Calculated properties

PBEsol on HSE06 geometries predicts that the Y-La pair (Y_{Hf}–La_{Hf}) in ordered Hf0.5Zr0.5O2 (#7) (polar orthorhombic phase, Hf and Zr in alternate (001) planes, charge -1, spin 1/2, about C1 symmetry, nucleus: La with 8 O at 2.29 to 2.98 Å, part of the defect, 2.29 Å from the atom with the most spin) (remark: this charge is never the stable one) has a net unpaired spin inside the atomic Voronoi polyhedron of 0.038 electrons.

DD-PBE0 on HSE06 geometries predicts that Ta on Hf's site next to interstitial H in monoclinic HfO2 (P21/c) (charge +1, spin 1/2, about C1 symmetry, nucleus: Hf with 7 O at 2.04 to 2.24 Å, 3.37 Å from the atom with the most spin) (remark: this charge is never the stable one) has a net unpaired spin inside the atomic Voronoi polyhedron of 0.011 electrons.

DD-PBE0 on HSE06 geometries gives Mg on Al's site next to interstitial H in wurtzite AlN (P63mc) (charge +1, spin 1/2, about Cs symmetry, nucleus: Mg with 4 N at 1.98 to 2.23 Å, part of the defect, 2.23 Å from the atom with the most spin) a net unpaired spin inside the atomic Voronoi polyhedron of 0.023 electrons.

r2SCAN on HSE06 geometries predicts that a Hg-for-Si substitution in 4H-SiC (4H polytype, charge +1, spin 3/2, on the hexagonal site of Si, about C3v symmetry, nucleus: Si with 4 C at 1.86 to 1.89 Å, 1.86 Å from the atom with the most spin, mean of 6 alike) has a net unpaired spin inside the atomic Voronoi polyhedron of 0.008 electrons.

PBEsol on HSE06 geometries predicts that an interstitial Cu atom in c-Si (charge 0, spin 1/2, about Td symmetry, nucleus: Si with 4 Si at 2.36 Å, 7.09 Å from the atom with the most spin, mean of 12 alike) (remark: probably depends on the cell's size) has a net unpaired spin inside the atomic Voronoi polyhedron of 0.004 electrons.

PBEsol on HSE06 geometries predicts that the vacancy-Te pair (V_{Ga}–Te_{P}) in zinc-blende GaP (#216) (charge +1, spin 3/2, about C3v symmetry, nucleus: Ga with 4 P at 2.35 to 2.36 Å, 2.35 Å from the atom with the most spin, mean of 6 alike) (remark: the ground state is unsure; not a gapped ground state in this method) has a net unpaired spin inside the atomic Voronoi polyhedron of 0.011 electrons.

hybrid DFT (HSE06) predicts that Al on Sn's site next to Ta on Sn's site in rutile SnO2 (P42/mnm) (charge +1, spin 1/2, about Cs symmetry, nucleus: Ta with 6 O at 1.92 to 2.06 Å, part of the defect, 4.7 Å from the atom with the most spin) has a net unpaired spin inside the atomic Voronoi polyhedron of 0.000 electrons.